Simulation summary

Q: What does HSE06 on r2SCAN geometries give for a Zn atom (bonded to 3 O; to 4 O without the defect; 1.36 Å from the defect) at an O vacancy with one H 4.2 Å away (charge -1; as H on metal; the missing O was bonded to 1 Ga and 3 Zn; the metals nearest to the vacant site are Zn at 1.4 Å, Zn at 1.4 Å, Zn at 1.6 Å, Zn at 3.4 Å and Zn at 3.4 Å) in amorphous indium gallium zinc oxide with an atomic ratio of In:Ga:Zn = 1:3:6 (remark: such values missed their lab check; a learned potential made the glass; metals trap two of the electrons, and in HSE06 such forms are almost never as stable as charge +1)?
A: The ⁶⁷Zn quadrupole coupling constant (C_Q) is 13.0 MHz.

Task: estimate the HSE06 on r2SCAN geometries result for a Zn atom (bonded to 4 O at 1.93 to 2.06 Å) in amorphous ternary oxide containing gallium and zinc in a mole ratio of 5 to 1 (pristine, quenched model 5) (remark: such values missed their lab check; a learned potential made the glass).
Answer: ⁶⁷Zn quadrupole coupling constant (C_Q) 25.5 MHz